Simulation summary

r2SCAN ΔSCF run on amorphous mixed oxide of indium, gallium and zinc in the atomic proportions 2:1:3, hydroxyl's O at interstitial H (charge +1) (remark: a learned potential made the glass; some sites include a lasting rearrangement of the glass) finished: O 1s binding energy shift scatter (1σ, 29 sites) = 0.38 eV
rev-vdW-DF2 run on CH3OH* → CH2OH* + H* on Ir(111) precovered with 7.8 Cl/nm², cell cross-section 1.03 nm^2 (remark: this method missed its lab check on clean surfaces' barriers; the barrier may be too high, as the path starts above the reactants' lowest state; the layer rearranges into a higher form than its reference, and a lower one may exist; the search may have missed a lower arrangement of the layer) finished: ETS relative to the gas-phase reactant = 0.47 eV, ETS(covered) − ETS(clean), both relative to the gas phase = 0.46 eV
HSE06 ΔSCF run on heteroepitaxial Si0.5Ge0.5 on Si(001) constrained to the substrate's in-plane lattice constant, Ge atom (bonded to 1 Si at 2.41 Å and 2 Ge at 2.48 to 2.50 Å; 2.0 Å from the defect's centre; 6.1 Å into the Si0.5Ge0.5 from the interface) at a Si vacancy (charge -2; 4.9 Å into the Si0.5Ge0.5 from the interface) in a stack (remark: atoms' shifts narrowly missed their lab check; one small model of the interface) finished: Ge 2p binding energy shift referenced to the average in the interior of defect-free Si0.5Ge0.5 = -1.17 eV
binary-encounter-Bethe (BEB) theory on G0W0 levels//ωB97X-D3(BJ) run on gaseous GaFBr, name: bromofluorogallium (remark: not checked against measurements) finished: total electron-impact ionization cross section at 70 eV = 8.13 Å², total electron-impact ionization cross section at 100 eV = 8.00 Å², total electron-impact ionization cross section at 200 eV = 6.65 Å², total electron-impact ionization cross section at 500 eV = 4.20 Å², total electron-impact ionization cross section at 1000 eV = 2.67 Å²
DFT (r2SCAN) run on N segregant at the Σ11 (113)[1-10] STGB in fcc Ag, areal solute density 1/0.70 nm⁻² (remark: only its sign was checked against measurements) finished: Rice-Wang change in work of separation per solute atom, solute at its most stable site on either fracture surface (negative if embrittling) = -0.13 eV, solute-induced change in work of separation, with the solute at its most stable site on either fracture surface = -0.03 J/m2
RPBE-D3//r2SCAN+rVV10 run on N* on fluorinated rutile GeO2(110) (terminal F: 5.6 nm⁻², bridging F: 5.6 nm⁻²), coverage 0.93 per nm², reacted: NF (with F from the surface, on Ge) (remark: not checked against measurements; depends on the slab's thickness; other products may be lower) finished: reactive adsorption energy from the gas (negative if exothermic) = -0.75 eV
rev-vdW-DF2 on r2SCAN+rVV10 geometries run on amorphous Nb2O5, reaction Nb-O + NH3 → Nb-NH2 + H-O of one molecule with one Nb-O bond, at one 3.39 Å bond picked for a low transition state, with the attacked Nb bonded to 5 O, and the leaving O to 2 Nb at angles of 113° and 134° to the bond (remark: barely checked against measurements; a learned potential made the glass; other bonds change too; probably about 0.2 eV too low, to judge by coupled cluster on molecules; the search is unsure in glasses with a metal; includes the molecule's move from another atom, where it may react more easily; the attacked bond doesn't fully break) finished: activation energy relative to the molecule's lowest-energy state next to the bond = 0.93 eV
PBEsol ΔSCF on r2SCAN+rVV10 geometries run on Si(100)(2×1) with 0.5 ML OH and 0.5 ML H paired on each dimer, with OH confined to one side of the row, C atom (in C6H19AlN3; bonded to 3 H and N; C-N 1.48 Å; one of 2 alike) of reacted Al(NMe2)3 (turned into C6H19AlN3 (with H from the slab, on O)), adsorbed at a surface density of 0.85 × 10¹⁴ per cm² (remark: not checked against measurements; the surface is metastable, as it has a lower form; other products may be lower) finished: ΔEB(C 1s) relative to C bonded to 3 H and N in Al(NMe2)3(g) = 0.04 eV
DFT (r2SCAN) run on amorphous In-Ga oxide (In:Ga = 1:5), Ga atom (bonded to 5 O at 1.88 to 2.02 Å) (the higher in coupling of 2 such), defect-free, quenched sample 8 (remark: such values missed their lab check; a learned potential made the glass) finished: ⁷¹Ga C_Q = 16.3 MHz, asymmetry parameter η of the electric field gradient tensor = 0.43
transition-state theory with Eckart tunneling on PBE0-D3(BJ)//ωB97X-D3(BJ) run on the gas-phase protolysis Rh(CH2CHCHCH2)Cp + CH3CH2OH → Rh(CH2CHCHCH2)(CH3CH2O) + CpH (remark: the same calculation in ωB97M-V missed its lab check on rates) finished: log10 rate constant (cm3 molecule-1 s-1, 100 °C, high-P limit) = -33.2, log10 rate constant (cm3 molecule-1 s-1, 200 °C, high-P limit) = -28.9, log10 rate constant (cm3 molecule-1 s-1, 300 °C, high-P limit) = -26.4, log10 rate constant (cm3 molecule-1 s-1, 400 °C, high-P limit) = -24.6
rev-vdW-DF2 run on Ru(acac)3 adsorbed on Ru(0001) precovered with 5.7 CO per nm², 1.59 nm² cell, acac: acetylacetonate finished: sum of net atomic Bader charges over the adsorbate = -0.41 e, change in work function due to adsorption = -1.62 eV, ω_max of the adsorbate (harmonic) = 3112 cm-1
ωB97M-V//ωB97X-D3(BJ) run on gas-phase protolysis TaH2Cp2F + HF → TaHCp2F2 + H2 (remark: this method missed its lab check on transition metals' reaction enthalpies) finished: enthalpy change from reactants to products at 298 K = -90.3 kJ/mol, Gibbs free energy change for the reaction at 100 °C and 1 bar = -84.7 kJ/mol, Gibbs free energy change for the reaction at 200 °C and 1 bar = -83.3 kJ/mol, Gibbs free energy change for the reaction at 300 °C and 1 bar = -82.1 kJ/mol, Gibbs free energy change for the reaction at 400 °C and 1 bar = -81.0 kJ/mol
r2SCAN ΔSCF run on β-gallium oxide, pair made of the Ga self-interstitial and Zn replacing Ga, charge +2, on the Ga site with 4 O at 1.84 to 1.87 Å, atom: O with 3 Ga at 1.87 to 2.18 Å and 1 Zn at 2.00 Å, 2.0 Å from the defect (remark: such values missed their lab check) finished: O 1s XPS chemical shift vs. the equivalent site in the defect-free crystal = 0.92 eV, O 1s core-level shift with respect to the site-averaged pristine bulk value = 0.69 eV, initial-state component of the oxygen 1s XPS chemical shift, referenced to the same crystallographic site in the defect-free host = 1.10 eV, final-state relaxation contribution to the O 1s BE shift from the perfect-lattice value at the same site = -0.18 eV
ωB97M-V/SMD//B3LYP-D4 run on aqueous oxidation of the Si-Si bond of Si(OH)3-SiH2PH2 (a cluster model of phosphorus-doped silicon) by peracetic acid, multistep oxidation in 1 M etchant with 3 extra explicit solvent waters (remark: this method missed its lab check) finished: effective activation Gibbs energy at 25 °C (maximum rise above the lowest preceding minimum, reactants included) = 75.4 kJ/mol, log10 of the Eyring rate constant per bond (s⁻¹) at 25 °C and 1 M etchant = -0.4, log10 of the dilute-limit bimolecular TST rate constant per bond in M⁻¹ s⁻¹ at 25 °C = -0.4
DFT (r2SCAN) run on ruthenium monosilicide (RuSi) (Pm-3m), Ca diffusion by exchange with a vacancy, substitutional on the Ru site, paired with V_Ru (remark: not checked against measurements; an upper bound; activation energies built on it missed their lab check) finished: migration barrier in all three dimensions = 3.40 eV, E_saddle,max (solute hops) − E_min (solute–vacancy pair) = 1.66 eV
DFT-LDA run on wurtzite ZnO with Be on 8.33% of the cation sites, (0001) film at +2% biaxial strain, one quasi-random Zn44Be4O48 cell, lowest unconstrained path found for polarization reversal in 48 formula units (remark: not checked against measurements) finished: ferroelectric switching barrier = 55.2 meV per formula unit
DFT (r2SCAN) run on monoclinic HfO2 (P21/c), Mg on Hf's site next to Y on Hf's site, in its lowest form at each charge (remark: not checked against measurements) finished: trace of the relaxation volume tensor for q = -1, EF at the VBM = 8.2 Å3, trace of the relaxation volume tensor for q = -1, EF at the CBM = 7.3 Å3, linear strain dependence of the formation energy under in-plane biaxial tension on (001), defect charge -1, Fermi level pinned at the valence band edge = -163 meV/%, dE_f/dε (uniaxial stress ∥ [100], tensile ε > 0, q = -1, EF = E_VBM) = -149 meV/%
optB88-vdW//rev-vdW-DF2 run on reaction Ru(EtCp)2* → Ru(EtCp)* + (EtCp)* on Al-terminated RuAl(100) precovered with 6.2 CH3 per nm², cell cross-section 1.61 nm^2 (remark: the same calculation in rev-vdW-DF2 missed its lab check on clean surfaces' barriers; only an estimate, as no saddle converged) finished: ETS − EIS, with the adsorbed reactant as initial state = 2.66 eV, ETS relative to the gas-phase reactant = 1.65 eV
r2SCAN ΔSCF on r2SCAN+rVV10 geometries run on a-Ta2O5 (4.7 OH/nm²), C atom (in C8H20N2OTa; bonded to 2 H, N and C; C-N 1.47 Å, C-C 1.52 Å) of the adsorbed product of the step O-Ta(NtBu)(NEt2)2* + H2O → O-Ta(NtBu)(NEt2)(OH)* + HNEt2 (earlier: Ta(NtBu)(NEt2)3 binds at O-H and loses NEt2 as HNEt2), adsorbed at a surface density of 0.79 × 10¹⁴ per cm² (remark: its lab check passed, but had no case like this; one small patch, and a learned potential made the glass; the surface is metastable, as it has a lower form; the product may have lower forms) finished: C 1s core ionization energy (relative to the vacuum level of the surface with no adsorbate, calibrated using one experimental peak) = 290.78 eV
ωB97M-V//ωB97X-D3(BJ) run on the gas-phase dissociative ionization e⁻ + Co(acac)(C4H6) → Co(C4H6)⁺ + acac + 2 e⁻, acac: acetylacetonato, ligand: butadiene (remark: not checked against measurements; spin-contaminated) finished: thermodynamic threshold (T = 0 K) = 10.57 eV
r2SCAN+rVV10 run on α-cristobalite SiO2(101) with 4.9 single silanols per nm², C atom (in C4H11HfO2; bonded to 3 H and C; one of 2 alike) of the adsorbed product of the step O-Hf(OEt)3* → O-HfH(OEt)2* + MeCH=O (earlier: Hf(OEt)4 monomer binds at O-H and loses OEt as EtOH), coverage 0.61 per nm² (remark: the product may have lower forms) finished: internuclear distance of the carbon-hydrogen bond = 1.09 Å, C–C bond length = 1.52 Å, Δz above the uppermost heavy atom of the adsorbate-free surface = 3.7 Å
HSE06 at r2SCAN's lattice run on zinc-blende GaAs (F-43m), N on As's site next to Si on As's site, charge -1, Cs symmetry, local vibrational mode: the 2nd highest of 6 finished: ω_harm (64-site cell, 1 k-point) = 456 cm-1
rev-vdW-DF2 run on SiCl adsorbed on silicon-terminated TaSi2(10-12) after deposition of 11.8 at./nm² of silicon, cell cross-section 1.53 nm^2 (remark: this method missed its lab check on clean surfaces; the surface itself rearranges; the layer rearranges into a higher form than its reference, and a lower one may exist) finished: ΔEf (vs. SiH4(g), HCl(g), H2(g)) = -1.34 eV, ΔΔE_ads vs. clean surface (positive = weaker binding) = 0.25 eV
PBEsol on r2SCAN+rVV10 geometries run on anatase TiO2 with 1 Pb for Ti and 2 interstitial H in 16 formula units, lowest arrangement found, stress-free, space group C2, the ideal anatase cell's axes a ≤ b (remark: not checked against measurements) finished: average oxygen Born charge along a = -3.07 e, average Born effective charge of O along the b axis = -3.07 e, average c-axis Born charge of oxygen = -2.74 e, average hydrogen Born charge along a = 0.54 e, average Born effective charge of H along the b axis = 0.54 e, average c-axis Born charge of hydrogen = 0.37 e
DFT (PBEsol) run on amorphous InGaZnO4 with a surface OH density of 6.9 nm⁻², band of the antisymmetric deformation of SiH3 bonded to O (the lower in wavenumber of 2 such; one mode per cell) at the reacting site after the step O-H* + SiH3(NiPr2) → O-SiH3* + HNiPr2, supercell cross-section 1.2 nm² (remark: not checked against measurements; one small patch, and a learned potential made the glass; the product may have lower forms; rough, from few k-points) finished: in-plane IR intensity per cell (x + y) = 200 km/mol
r2SCAN+rVV10 run on hydroxylated α-Al2O3(0001) with 15.3 bridging OH/nm², reaction O-H* + SiH(NMe2)3 → O-SiH(NMe2)2* + HNMe2 (first ligand exchange), periodic surface cell, 1.37 nm² (remark: not checked against measurements) finished: ΔE_rxn from the separated reactants to the separated products, at the most favourable site found = -1.02 eV
ωB97M-V//ωB97X-D3(BJ) run on gas-phase ligand exchange Ni(Me-amd)2 + AlH3 → NiH(Me-amd) + AlH2(Me-amd), Me-amd: N,N'-dimethylacetamidinate finished: Eckart-barrier tunnelling transmission coefficient at 100 °C for the highest saddle point along the triplet reaction path = 1, Eckart-barrier tunnelling transmission coefficient at 200 °C for the highest saddle point along the triplet reaction path = 1, Eckart-barrier tunnelling transmission coefficient at 300 °C for the highest saddle point along the triplet reaction path = 1, Eckart-barrier tunnelling transmission coefficient at 400 °C for the highest saddle point along the triplet reaction path = 1
DFT (r2SCAN) run on ZnO:Mo (P6_3mc, N_Mo = 5.9×10²⁰ cm⁻³, substitutional on 1.39% of the Zn sublattice), non-SOC calculation, ordered array of charge-neutral dopants, undoped r2SCAN cell parameters, dopant point group 3m (remark: not checked against measurements) finished: energy shift of the top of the valence band on doping, with the cores of the host atoms lined up = -0.011 eV, fraction of spectral weight preserved at the valence band edge = 90 %, Mo contribution to the valence band maximum = 0.1 %, energy of the minority-spin valence band edge relative to the majority-spin edge = 0.002 eV, dopant-induced CB edge shift (host-core reference) = -0.029 eV, Bloch character retained by the conduction band edge = 98 %
hybrid DFT (HSE06) run on 4H-SiC (P63mc), Si on C's site next to interstitial O, on the hexagonal site of C, net spin 1 μB at charge -1 and 0 μB at charge -2 (remark: one charge is never the lowest (negative U); such barriers missed their lab check, and real ones can be far lower) finished: classical electron capture barrier at charge -1 from the configuration coordinate diagram = 0.00 eV, nonradiative electron capture barrier in the Marcus approximation, charge state -1 before capture = 0.00 eV, activation barrier for capture of a hole at charge -2, Marcus model = 0.88 eV
hybrid DFT (HSE06) run on w-aluminum nitride, pair made of S replacing N and Ga replacing Al, charge 0, spin 1/2, about Cs symmetry, nucleus: Al with 4 N at 1.89 to 1.92 Å, 2.64 Å from the atom with the most spin, mean of 2 alike (remark: the sign means little, as η is near 1) finished: ²⁷Al quadrupolar coupling constant = -2.00 MHz, ηQ = 0.99
rev-vdW-DF2 run on reaction Ni(dmap)2* + H* → Ni(dmap)* + Hdmap* on Al-terminated Ni2Al3(10-11), Hdmap: 1-dimethylamino-2-propanol, dmap: 1-dimethylamino-2-propoxide (remark: the barrier may be far too high, as the path may not begin at the reactant's lowest pose; an earlier saddle may be higher) finished: length of the breaking Ni-O bond in the transition state = 2.60 Å, O···H distance in the TS geometry (bond making) = 1.20 Å, magnitude of the imaginary vibrational wavenumber at the saddle point, slab kept rigid = 990 cm-1, total net Bader charge of the adsorbed species in the TS geometry = -3.00 e, ZPE correction to Ea,fwd = -0.08 eV
RPBE on rescaled r2SCAN geometries run on AlOs (Pm-3m), bromine trapped by the aluminum vacancy (remark: not checked against measurements; the small cell strains the interstitial, raising its energy; the lone vacancy reconstructs, with one Os atom moved from its own site to a site of Al) finished: log₁₀ cv for 50% Br trapping at 100 °C (cv in vacancies per host atom) = -76.0, log₁₀ cv for 50% Br trapping at 400 °C (cv in vacancies per host atom) = -42.1, log₁₀ cv for 50% Br trapping at 800 °C (cv in vacancies per host atom) = -26.4